Computed values

Q: What does r2SCAN meta-GGA give for the Al_Cu + B_i defect complex in Cu (Fm-3m) (cell with 108 lattice sites, defect–defect distance 4.06 Å, 1 bridging host atom, B 6-fold coordinated to Cu)?
A: The minimum B-Cu distance is 1.94 angstrom.